Formula & System & Functional & Remark & Momentum-transport cross section for collisions at 100 eV [Å²] & Momentum-transport cross section for collisions at 300 eV [Å²] & Momentum-transport cross section for collisions at 1000 eV [Å²] & Momentum-transport cross section for collisions at 3000 eV [Å²] \\
\hline
an isolated pair of neutral Mg atoms & lowest electronic state found, classical scattering by the repulsive part of the potential, by centre-of-mass energy & scalar-relativistic ωB97M-V & not checked against measurements & 2.41 & 1.33 & 0.534 & 0.212 \\